* ZrIrPdSn (F-43m): r2SCAN meta-GGA mean Bader basin volume (Zr) 12.8 Å³, mean Bader basin volume (Ir) 22.6 Å³, mean Bader basin volume (Pd) 17.9 Å³, mean Bader basin volume (Sn) 17.3 Å³
* C24H38Br2NiO2P2 (P-1): r²SCAN+rVV10 bulk modulus 12 GPa
* La2CrGa6 (Fm-3m): r2SCAN meta-GGA electrons per atom (filled shells, Ga 4s) 1.1, band centre from the Fermi level (filled shells, Ga 4s) -5.96 eV, electrons per atom (filled shells, Ga 4p) 2.0, band centre from the Fermi level (filled shells, Ga 4p) -2.72 eV
* Au8Sb (I4/mmm): r2SCAN meta-GGA bulk modulus 135 GPa